DFT results

Crystal  Symmetry  System  Functional  Theoretical band gap [eV]
HfGe2TiO8  Imm2  -  HSE  3.42
Rb2PtS2  Immm  at the lattice parameters of K2PtS2  HSE12s+SOC  2.64